Calculated properties

formula & space group & system & theory & result \\
\hline
MgZn4S4Se & R3m & +1.5% biaxial strain in the (10-10) plane, other dimensions held & DFT (PBEsol) & avg. NN distance r_NN 2.366 Å; minimum first-shell distance around Se 2.425 Å; longest Se–X distance (X = first-shell neighbor) 2.466 Å \\
delafossite CuO2Rh & R-3m & biaxially strained by +3% in the (0001) plane, cell otherwise fixed & DFT (PBEsol) & avg. NN distance r_NN 1.906 Å; minimum first-shell distance around Rh 2.070 Å; longest Rh–X distance (X = first-shell neighbor) 2.070 Å \\